Computed values

Q: What does optB88-vdW//rev-vdW-DF2 give for CH2N* → HCN* + H* on the Al-terminated Al3Ti(110) surface (remark: not checked against measurements)?
A: The reaction energy (each species adsorbed separately) is 0.61 eV.